DFT results

At the vdW-DF2 level, 2,2,6,6-tetramethyl-3,5-heptanedione (enol) adsorbed on TiN(111), with a full layer of O in the places of the next N (coverage 0.68 per nm², intact) (remark: an idealized termination; a bond of the surface opens) shows a shortest O-Ti bond length between adsorbate and surface of 1.98 Å.